Simulation summary

In7Sn2 in P-31m, Sb substituting for Sn, 1 in 6
functional: PBEsol
density of electronic states g(E) within roughly 0.4 eV on either side of the Fermi level: 0.482 states/eV per atom

tetragonal Al3Ru4B2 in P4/mmm, #123, Al-site Ge (next to 2 Al, 4 B and 8 Ru), 1 out of 12
functional: r2SCAN+SOC
density of electronic states g(E) within roughly 0.4 eV on either side of the Fermi level: 0.246 states/eV per atom

hexagonal TiZr2HfN4 in P-6m2, #187, Ti-site W, 1 out of 4
functional: PBEsol
density of electronic states g(E) within roughly 0.4 eV on either side of the Fermi level: 0.314 states/eV per atom

tetragonal GaInMg2 in P4/mmm, #123, neutral In-on-Mg antisite defect, simulation box of 32 atoms
functional: HISS
density of electronic states g(E) within roughly 0.4 eV on either side of the Fermi level: 0.314 states/eV per atom

monoclinic Si2C in Cm, #8, C-site N (site 3 of 4), doped with 8.33% nitrogen
functional: GFN1-xTB (tight binding)
density of electronic states g(E) within roughly 0.4 eV on either side of the Fermi level: 0.210 states/eV per atom

tetragonal CuAgBa2O4 in P4/mmm, #123
functional: LDA
density of electronic states g(E) within roughly 0.4 eV on either side of the Fermi level: 0.369 states/eV per atom
G_Hill: 64.68 GPa
Young's modulus (Voigt–Reuss–Hill average): 164.5 GPa
single-crystal elastic constant C11: 248.7 GPa
single-crystal elastic constant C12: 106.7 GPa
single-crystal elastic constant C13: 62.34 GPa

trigonal Nb3TaHf2C6 in P-3m1, #164, neutral Ta-on-Hf antisite defect, simulation box of 36 atoms
functional: TM
density of electronic states g(E) within roughly 0.4 eV on either side of the Fermi level: 0.315 states/eV per atom

monoclinic Sn2Ge13Si in Cm, #8, neutral vacant Ge site (site 11 of 13), simulation box of 32 atoms
functional: HSE06
density of electronic states g(E) within roughly 0.4 eV on either side of the Fermi level: 0.125 states/eV per atom

V6PtIn in Pm-3, Au substituting for Pt, 1 in 4
functional: HSE06
density of electronic states g(E) within roughly 0.4 eV on either side of the Fermi level: 0.732 states/eV per atom

tetragonal Al3Co3NbTa in P4mm, #99, neutral Ta-on-Nb antisite defect, simulation box of 32 atoms
functional: HSE06
density of electronic states g(E) within roughly 0.4 eV on either side of the Fermi level: 0.394 states/eV per atom
spin polarization around the Fermi energy: -1.53 %
M_tot per cell: 19.92 μB
highest spin moment of any atom: 2.076 μB

alpha-Co in P63/mmc, #194, Al at a substitutional site, 1 out of 36
functional: MGGAC
density of electronic states g(E) within roughly 0.4 eV on either side of the Fermi level: 0.867 states/eV per atom
spin polarization around the Fermi energy: -68.62 %
highest spin moment of any atom: 1.883 μB

hexagonal AlB2 in P6/mmm, #191, Al-site Li, 1 out of 24
functional: PBEsol
density of electronic states g(E) within roughly 0.4 eV on either side of the Fermi level: 0.117 states/eV per atom

Pd2Ge in P31m, Bi substituting for Pd (11-fold site), 1 in 18
functional: PBEsol
density of electronic states g(E) within roughly 0.4 eV on either side of the Fermi level: 0.242 states/eV per atom

trigonal In6P2As3Sb in P3m1, #156, neutral vacant In site (site 4 of 6), simulation box of 36 atoms
functional: r2SCAN+SOC
density of electronic states g(E) within roughly 0.4 eV on either side of the Fermi level: 0.342 states/eV per atom

rhombohedral V3Zr2Hf3N8 in R3m, #160, N-site C (site 3 of 8), doped with 4.17% carbon
functional: PBEsol
remark: doubtful: the cells may differ in a second way, such as a distortion that only some of them made, so their differences needn't come from the stated change
density of electronic states g(E) within roughly 0.4 eV on either side of the Fermi level: 0.429 states/eV per atom
spin polarization around the Fermi energy: 15.59 %
M_tot per cell: 2.044 μB
highest spin moment of any atom: 0.944 μB

orthorhombic Ti2Zr2HfN5 in Immm, #71
functional: r2SCAN+rVV10
density of electronic states g(E) within roughly 0.4 eV on either side of the Fermi level: 0.397 states/eV per atom

orthorhombic Cu2PtY3Cd2Mg in Amm2, #38
functional: PBEsol
density of electronic states g(E) within roughly 0.4 eV on either side of the Fermi level: 0.810 states/eV per atom
energy of mixing ΔE_mix (reference states: Mg3Y3PtCu2 and Cd3Y3PtCu2, both in space group P-62m): -6.886 meV/atom

tetragonal AlCoIrTa in P4mm, #99, neutral Al-on-Ta antisite defect, simulation box of 32 atoms
functional: HISS
density of electronic states g(E) within roughly 0.4 eV on either side of the Fermi level: 0.399 states/eV per atom

orthorhombic GaNi2CoY4 in Pmm2, #25
functional: HSEsol
density of electronic states g(E) within roughly 0.4 eV on either side of the Fermi level: 0.564 states/eV per atom

FeB-type ZrGe
functional: HSE06
density of electronic states g(E) within roughly 0.4 eV on either side of the Fermi level: 0.233 states/eV per atom

GaAl2N2As in P1, neutral As vacancy (site 1 of 2), 24-atom cell
functional: PBEsol
density of electronic states g(E) within roughly 0.4 eV on either side of the Fermi level: 0.127 states/eV per atom

monoclinic Ge2Si3C3 in Pm, #6, C-site N (site 1 of 3), 1 out of 12
functional: PBEsol
density of electronic states g(E) within roughly 0.4 eV on either side of the Fermi level: 0.173 states/eV per atom

rhombohedral Rh3IrMg4 in R-3m, #166, neutral Ir-on-Mg antisite defect (next to 3 Ir and 5 Rh), simulation box of 32 atoms
functional: MS0
density of electronic states g(E) within roughly 0.4 eV on either side of the Fermi level: 0.623 states/eV per atom

rhombohedral Bi2Rh3S2 in R-3m, #166
functional: r2SCAN-L
density of electronic states g(E) within roughly 0.4 eV on either side of the Fermi level: 0.529 states/eV per atom